Calculated properties

| Compound | Case | Theory | Remark | Result |
|---|---|---|---|---|
| hydroxylated monoclinic HfO₂(001) surface (7.6 bridging OH/nm²) | surface O atom (bonded to H and 2 Hf, and to Hf of the adsorbate; 0.2 Å above the adsorbate-free surface's top heavy atom) beside the adsorbed product of the step O-HfCl3* + H2O → O-HfCl2(OH)* + HCl (earlier: HfCl4 binds at O-H and loses Cl as HCl), coverage 0.95 per nm² | PBEsol ΔSCF on r2SCAN+rVV10 geometries | its lab check passed, but had no case like this; the product may have lower forms | O 1s BE (vs. E_vac of the adsorbate-free surface, one-point calibration to experiment) 537.25 eV; O 1s core-level shift with respect to the substrate line 1.85 eV |
| hydroxylated α-cristobalite SiO₂(101) (single silanols, 4.9 OH/nm²) | loss peak (mostly the O-H stretch of weakly hydrogen-bonded OH bonded to Si; the lower in wavenumber of 2 such) in the infrared difference spectrum (after less before, reacting groups only, field normal to the surface, 20 cm-1 line width) of the step O-H* + HfCp2Cl2 → O-Hf(C5H5)2Cl* + HCl, 1.6 nm² cell | r2SCAN+rVV10 | not checked against measurements; the product may have lower forms | lost infrared intensity, normalised to one cell and quoted for a single line of matching height 67 km/mol |